formula & symmetry & method & result \\
\hline
Sr2OBr2 & Ibam & r²SCAN & density-of-states mass of the electrons 0.36 mₑ; density-of-states mass of the holes 6.99 mₑ; electrons' least distance to the next band, among the states near their edge 1.43 eV; electron mass in the lightest direction 0.32 mₑ; electron mass in the heaviest direction 0.40 mₑ; distance from the electrons' edge to the other spin's 0.00 eV \\
orthorhombic WYB$_4$ & Pbam, #55 & r²SCAN+rVV10, without spin-orbit coupling, at 300 K & density-of-states mass of the electrons 1.62 mₑ; density-of-states mass of the holes 1.17 mₑ \\